Within r²SCAN, Pd7Y (space group Fm-3m, #225) is found to have an enthalpy of formation of -0.4 eV atom⁻¹.
VRu2Ir (space group Amm2) was studied in r²SCAN, where its enthalpy of formation equals -0.3 eV atom⁻¹.
Zr3Fe2Zn3 (space group P-62m) was studied in r²SCAN, where its enthalpy of formation equals -0.1 eV atom⁻¹.
Within r²SCAN, InCuMg2 (space group P63/mmc, #194) is found to have an enthalpy of formation of -0.1 eV atom⁻¹.